First-principles data

## BiLi$_4$MnO$_6$ (C2, monoclinic)
r2SCAN+U results
magnetic moment: 0.00 Bohr magnetons per atom

## Co$_2$Fe$_4$SiSn (P$\bar{4}$m2, tetragonal)
r2SCAN results
magnetic moment: 1.50 Bohr magnetons per atom